Computed values

At the ωB97X-D3(BJ) level, gaseous Se(SiH3)2⁻ (doublet, anion of: bis(silyl)selenium) (remark: the ion is at best metastable) shows a shortest distance from the central selenium atom to a ligand silicon atom of 2.207 Å, a longest center-to-ligand Se–Si distance of 2.791 Å and an angle between two Se–Si bonds of 84 °.